{"formula": "Zr5Zn", "sg": "P4/mmm, tetragonal", "xc": "DFT (r2SCAN)", "elastic stiffness constant C11 [GPa]": 137, "elastic stiffness constant C12 [GPa]": 51.7, "elastic stiffness constant C13 [GPa]": 86.8, "elastic stiffness constant C33 [GPa]": 113, "elastic stiffness constant C44 [GPa]": 61.8, "elastic stiffness constant C66 [GPa]": 27.1}
{"formula": "CaFe(NO)(CN)5·4H2O", "sg": "P-1, triclinic", "xc": "r2SCAN+rVV10", "elastic stiffness constant C11 [GPa]": 30.6, "elastic stiffness constant C12 [GPa]": 21.3, "elastic stiffness constant C13 [GPa]": 10.0, "elastic stiffness constant C22 [GPa]": 52.3, "elastic stiffness constant C23 [GPa]": 8.7, "elastic stiffness constant C33 [GPa]": 28.0}
{"formula": "Ca4YSe5", "sg": "I4/mmm, tetragonal", "xc": "r2SCAN+rVV10", "elastic stiffness constant C11 [GPa]": 111, "elastic stiffness constant C12 [GPa]": 52.5, "elastic stiffness constant C13 [GPa]": 18.5, "elastic stiffness constant C33 [GPa]": 138, "elastic stiffness constant C44 [GPa]": 30.2, "elastic stiffness constant C66 [GPa]": 63.0}
{"formula": "Ni8RhS8", "sg": "Fm-3m, cubic", "xc": "DFT (r2SCAN)", "elastic stiffness constant C11 [GPa]": 200, "elastic stiffness constant C12 [GPa]": 87.3, "elastic stiffness constant C44 [GPa]": 48.7}
{"formula": "Sc8Ag2In", "sg": "C2/m", "xc": "DFT (r2SCAN)", "elastic stiffness constant C44 [GPa]": 39.5, "elastic stiffness constant C55 [GPa]": 16.6, "elastic stiffness constant C66 [GPa]": 41.5, "elastic stiffness constant C15 [GPa]": -16.4, "elastic stiffness constant C25 [GPa]": -0.3, "elastic stiffness constant C35 [GPa]": 13.2}
{"formula": "SrHfTeO6", "sg": "P-31c, trigonal", "xc": "DFT (r2SCAN)", "elastic stiffness constant C11 [GPa]": 228, "elastic stiffness constant C12 [GPa]": 113, "elastic stiffness constant C13 [GPa]": 53.3, "elastic stiffness constant C33 [GPa]": 95.8, "elastic stiffness constant C44 [GPa]": 40.7, "elastic stiffness constant C15 [GPa]": 14.4}
{"formula": "Sc4Ru5Sn", "sg": "P4/mmm, tetragonal", "xc": "DFT (r2SCAN)", "elastic stiffness constant C11 [GPa]": 289, "elastic stiffness constant C12 [GPa]": 98.7, "elastic stiffness constant C13 [GPa]": 96.0, "elastic stiffness constant C33 [GPa]": 291, "elastic stiffness constant C44 [GPa]": 55.8, "elastic stiffness constant C66 [GPa]": 68.0}
{"formula": "Na3LiWO5", "sg": "P-1, triclinic", "xc": "DFT (r2SCAN)", "elastic stiffness constant C24 [GPa]": 6.3, "elastic stiffness constant C25 [GPa]": -3.6, "elastic stiffness constant C26 [GPa]": 0.0, "elastic stiffness constant C34 [GPa]": -1.0, "elastic stiffness constant C35 [GPa]": -33.2, "elastic stiffness constant C36 [GPa]": 7.9}
{"formula": "C2N3S3", "sg": "P21/c, monoclinic", "xc": "r2SCAN+rVV10", "elastic stiffness constant C46 [GPa]": 0.1}
{"formula": "Mn5Sn7", "sg": "I4mm, tetragonal", "xc": "DFT (r2SCAN)", "elastic stiffness constant C11 [GPa]": 104, "elastic stiffness constant C12 [GPa]": 33.3, "elastic stiffness constant C13 [GPa]": 28.7, "elastic stiffness constant C33 [GPa]": 97.8, "elastic stiffness constant C44 [GPa]": 25.3, "elastic stiffness constant C66 [GPa]": 40.4}
{"formula": "Y6Sn2SbSe3", "sg": "C2/m, monoclinic", "xc": "r2SCAN+rVV10", "elastic stiffness constant C44 [GPa]": 65.3, "elastic stiffness constant C55 [GPa]": 33.5, "elastic stiffness constant C66 [GPa]": 33.9, "elastic stiffness constant C15 [GPa]": 14.5, "elastic stiffness constant C25 [GPa]": -8.0, "elastic stiffness constant C35 [GPa]": -7.8}
{"formula": "SrY4Rh5", "sg": "P4/mmm, tetragonal", "xc": "DFT (r2SCAN)", "elastic stiffness constant C11 [GPa]": 139, "elastic stiffness constant C12 [GPa]": 78.7, "elastic stiffness constant C13 [GPa]": 76.7, "elastic stiffness constant C33 [GPa]": 143, "elastic stiffness constant C44 [GPa]": 32.2, "elastic stiffness constant C66 [GPa]": 36.0}
{"formula": "Zn3V4(PO4)6", "sg": "P-1, triclinic", "xc": "r2SCAN+U", "elastic stiffness constant C45 [GPa]": -0.7, "elastic stiffness constant C46 [GPa]": 1.9, "elastic stiffness constant C56 [GPa]": 4.2}
{"formula": "AgPS2", "sg": "C2/c", "xc": "DFT (r2SCAN)", "elastic stiffness constant C44 [GPa]": 9.4, "elastic stiffness constant C55 [GPa]": 19.4, "elastic stiffness constant C66 [GPa]": 21.8, "elastic stiffness constant C15 [GPa]": -14.2, "elastic stiffness constant C25 [GPa]": -6.5, "elastic stiffness constant C35 [GPa]": -5.0}
{"formula": "Ni20AlB14", "sg": "Fm-3m, cubic", "xc": "DFT (r2SCAN)", "elastic stiffness constant C11 [GPa]": 429, "elastic stiffness constant C12 [GPa]": 191, "elastic stiffness constant C44 [GPa]": 97.0}
{"formula": "C30H24Cl6N4O8Zn2", "sg": "P-1, triclinic", "xc": "r2SCAN+rVV10", "elastic stiffness constant C24 [GPa]": -2.8, "elastic stiffness constant C25 [GPa]": 0.3, "elastic stiffness constant C26 [GPa]": 9.4, "elastic stiffness constant C34 [GPa]": 6.2, "elastic stiffness constant C35 [GPa]": -0.7, "elastic stiffness constant C36 [GPa]": -2.1}
{"formula": "ScRuIrGa", "sg": "Pmmm, orthorhombic", "xc": "DFT (r2SCAN)", "elastic stiffness constant C44 [GPa]": 103, "elastic stiffness constant C55 [GPa]": 106, "elastic stiffness constant C66 [GPa]": 76.1}
{"formula": "Cr4TiSe8", "sg": "P-3m1, trigonal", "xc": "DFT (r2SCAN)", "elastic stiffness constant C11 [GPa]": 114, "elastic stiffness constant C12 [GPa]": 31.1, "elastic stiffness constant C13 [GPa]": 26.3, "elastic stiffness constant C33 [GPa]": 64.1, "elastic stiffness constant C44 [GPa]": 35.2, "elastic stiffness constant C14 [GPa]": -3.6}
{"formula": "Er-211 (BaEr2CuO5)", "xc": "DFT (r2SCAN)", "elastic stiffness constant C11 [GPa]": 257, "elastic stiffness constant C12 [GPa]": 81.4, "elastic stiffness constant C13 [GPa]": 99.9, "elastic stiffness constant C22 [GPa]": 314, "elastic stiffness constant C23 [GPa]": 71.2, "elastic stiffness constant C33 [GPa]": 203}
{"formula": "CmSCl", "sg": "P21/c, monoclinic", "xc": "r2SCAN+rVV10", "elastic stiffness constant C44 [GPa]": 25.8, "elastic stiffness constant C55 [GPa]": 17.9, "elastic stiffness constant C66 [GPa]": 32.1, "elastic stiffness constant C15 [GPa]": 12.7, "elastic stiffness constant C25 [GPa]": -3.8, "elastic stiffness constant C35 [GPa]": 2.3}
{"formula": "FeAuO3", "sg": "C2/m, monoclinic", "xc": "r2SCAN+U", "elastic stiffness constant C11 [GPa]": 179, "elastic stiffness constant C12 [GPa]": 149, "elastic stiffness constant C13 [GPa]": 89.0, "elastic stiffness constant C22 [GPa]": 354, "elastic stiffness constant C23 [GPa]": 86.0, "elastic stiffness constant C33 [GPa]": 233}
{"formula": "Cr2VS4", "sg": "C2/m, monoclinic", "xc": "DFT (r2SCAN)", "elastic stiffness constant C11 [GPa]": 139, "elastic stiffness constant C12 [GPa]": 41.8, "elastic stiffness constant C13 [GPa]": 40.4, "elastic stiffness constant C22 [GPa]": 152, "elastic stiffness constant C23 [GPa]": 52.4, "elastic stiffness constant C33 [GPa]": 168}
{"formula": "SrSeO3", "sg": "Pnma, orthorhombic", "xc": "DFT (r2SCAN)", "elastic stiffness constant C44 [GPa]": 35.0, "elastic stiffness constant C55 [GPa]": 28.5, "elastic stiffness constant C66 [GPa]": 14.5}
{"formula": "SrAg10Al2", "sg": "Fmmm, orthorhombic", "xc": "DFT (r2SCAN)", "elastic stiffness constant C44 [GPa]": 43.4, "elastic stiffness constant C55 [GPa]": 23.5, "elastic stiffness constant C66 [GPa]": 15.7}